Computed values

crystal	space group	system	method	surface energy of the lowest termination of (001) at the B-rich limit [J/m²]	work function of the lowest termination of (001) at the B-rich limit [eV]
hP12-tungsten diboride	P6_3/mmc	face: (0 0 1), rich: B	DFT (r2SCAN)	1.59	6.43